DFT results

monoclinic InSbY₃Al₃N₈ in Pm, monoclinic by DFT-PBEsol (remark: doubtful: it includes the strain energy of another functional's geometry) => ΔHf -1.00 eV/atom